Simulation summary

According to GGA-PBEsol, the (100) surface of InGa4P2As3 (I-4m2) (6.0 Å film) (remark: doubtful: the gap is so narrow that the bands may be crossed or inverted) has a computed energy band gap of 0.12 eV.

According to PBEsol+DMFT, cubic ordered Hf0.25Zr0.75CoNiIn (P-43m, cubic) has a computed energy band gap of 0.00 eV.

According to HSE, the (010) surface of orthorhombic Te (P2_12_12_1, orthorhombic) (17.0 Å film) has a computed energy band gap of 0.66 eV. In the lab, bulk Te (P3121) shows a band gap of 0.32 eV (298 K).

According to r²SCAN, the (11-20) surface of rhombohedral Ru-Ir compound RuIr3 (R-3m, rhombohedral) (8.1 Å film) has a computed energy band gap of 0.00 eV.

At the HSE level, SrIrCuO5 (C2/c) (remark: doubtful) shows a computed energy band gap of 0.60 eV.

According to HSE12s, the (110) surface of tetragonal Fe-Co-Ni compound Fe5CoNi4 (P4/mmm, tetragonal) (5.2 Å film) has a computed energy band gap of 0.00 eV.

According to r²SCAN, monoclinic ordered Ba0.5Sr0.5PdTe (Pc, monoclinic) has a computed energy band gap of 0.43 eV.

According to HSEsol, the (100) surface of tetragonal magnesium ruthenium phosphide (Mg2Ru2P) (P4/mbm, tetragonal) (9.0 Å film) has a computed energy band gap of 0.00 eV.

According to HSE, the (11-20) surface of trigonal lanthanum gold zinc arsenide (LaAuZnAs2) (P3m1, trigonal) (4.3 Å film) has a computed energy band gap of 1.61 eV.

According to PBEsol+DMFT, tetragonal Fe-Ni-Pt compound FeNi4Pt4 (I4/mmm, tetragonal) has a computed energy band gap of 0.00 eV.

At the HSE level, In3Al4P2As5 (Cm) shows a computed energy band gap of 1.93 eV.

At the HSE level, cubic Tm-Pd-Sn compound TmPd2Sn (Fm-3m, cubic) shows a computed energy band gap of 0.00 eV. When TmPd2Sn (Fm-3m) is measured, the band gap is 0 eV (D0_3 (BiF3 type), a metal, no gap).

At the HSE level, the (001) surface of orthorhombic palladium copper germanide (Pd8CuGe2) (Immm, orthorhombic) (5.7 Å film) shows a computed energy band gap of 0.00 eV.

According to optB88-vdW, the (010) surface of orthorhombic niobium palladium silicide (NbPdSi) (Pnma, orthorhombic) (5.6 Å film) has a computed energy band gap of 0.00 eV.

At the HSE level, the (010) surface of monoclinic Sr-La-Ga compound SrLaGa2 (P2_1/m, monoclinic) (10.8 Å film) shows a computed energy band gap of 0.00 eV.

At the r²SCAN-L level, tetragonal lanthanum rhodium silicide (LaRh2Si2) (I4/mmm, tetragonal) shows a computed energy band gap of 0.00 eV.